crystal, symmetry, method, remark, result, lab value
PtNiO3, No. 161, r2SCAN+U, -, largest atomic magnetic moment 1.66 μ_B; magnetic polarization J 0.00 T; energy of the lowest non-ferromagnetic order relative to the ferromagnetic state -19 meV per magnetic atom, -
CrCs2Cl4, No. 64, r²SCAN, the magnetic order is undecided, largest atomic magnetic moment 3.45 μ_B; magnetic polarization J 0.21 T; energy of the lowest non-ferromagnetic order relative to the ferromagnetic state 0.1 meV per magnetic atom, -
MnO, No. 63, r2SCAN+U, -, largest atomic magnetic moment 4.09 μ_B; magnetic polarization J 0.00 T; energy of the lowest non-ferromagnetic order relative to the ferromagnetic state -90 meV per magnetic atom, MnO (Fm-3m): ordered moment = 4.79 μB (for Mn)
Mn2Zn3F12, No. 12, r2SCAN+U+rVV10, the magnetic order is undecided, largest atomic magnetic moment 3.28 μ_B; magnetic polarization J 0.46 T; energy of the lowest non-ferromagnetic order relative to the ferromagnetic state 0.0 meV per magnetic atom, -
FeCuSeS, No. 21, r²SCAN, -, largest atomic magnetic moment 3.14 μ_B; magnetic polarization J 0.00 T; energy of the lowest non-ferromagnetic order relative to the ferromagnetic state -450 meV per magnetic atom, -
KVP2S7, C2, GGA-PBE, -, largest atomic magnetic moment 1.57 μ_B; magnetic polarization J 0.00 T; energy of the lowest non-ferromagnetic order relative to the ferromagnetic state -5 meV per magnetic atom, -
HgMo2F6, Fm-3m, r2SCAN+U, -, largest atomic magnetic moment 1.80 μ_B; magnetic polarization J 0.00 T; energy of the lowest non-ferromagnetic order relative to the ferromagnetic state -75 meV per magnetic atom, -
AlCu4V, No. 216, r²SCAN, -, largest atomic magnetic moment 2.39 μ_B; magnetic polarization J 0.00 T; magnitude of the spin polarization at the Fermi level 0.0 %; energy of the lowest non-ferromagnetic order relative to the ferromagnetic state -18 meV per magnetic atom, -
MnWO5, P-1, r2SCAN+U, -, largest atomic magnetic moment 2.52 μ_B; magnetic polarization J 0.00 T; energy of the lowest non-ferromagnetic order relative to the ferromagnetic state -9 meV per magnetic atom, -
Mn4MgCu3O12, No. 204, GGA-PBE, -, largest atomic magnetic moment 2.25 μ_B; magnetic polarization J 0.56 T; energy of the lowest non-ferromagnetic order relative to the ferromagnetic state 84 meV per magnetic atom, -
orthorhombic FeBiO3, -, r2SCAN+U, -, largest atomic magnetic moment 3.95 μ_B; magnetic polarization J 0.00 T; energy of the lowest non-ferromagnetic order relative to the ferromagnetic state -197 meV per magnetic atom, "FeBiO3 (R3c): ordered moment = 3.8 μB (for Fe, approximate), saturation magnetisation = 0.0013 T (298 K, approximate, epitaxial film of an antiferromagnet)"
CrMnAsO6, No. 102, PBE+U, -, largest atomic magnetic moment 2.63 μ_B; magnetic polarization J 0.00 T; energy of the lowest non-ferromagnetic order relative to the ferromagnetic state -9 meV per magnetic atom, -
MoCrCl6, No. 162, r2SCAN+U+rVV10, -, largest atomic magnetic moment 2.69 μ_B; magnetic polarization J 0.00 T; energy of the lowest non-ferromagnetic order relative to the ferromagnetic state -81 meV per magnetic atom, -
Mn5Cd3O12, No. 1, GGA-PBE, -, largest atomic magnetic moment 3.76 μ_B; magnetic polarization J 0.05 T; energy of the lowest non-ferromagnetic order relative to the ferromagnetic state -42 meV per magnetic atom, -
Ni3NaO6, No. 12, r2SCAN+U, the magnetic order is undecided, largest atomic magnetic moment 0.93 μ_B; magnetic polarization J 0.10 T; energy of the lowest non-ferromagnetic order relative to the ferromagnetic state 0.0 meV per magnetic atom, -
Mn3CrB2, No. 42, r²SCAN, -, largest atomic magnetic moment 2.18 μ_B; magnetic polarization J 0.27 T; magnitude of the spin polarization at the Fermi level 69 %, -